Q: What does PBEsol at r2SCAN's lattice give for C on O's site next to Hf on Si's site in alpha-quartz SiO2 [P3221] (charge +1, C1 symmetry)?
A: The carbon–oxygen bond distance in the defect center is 1.354 Å.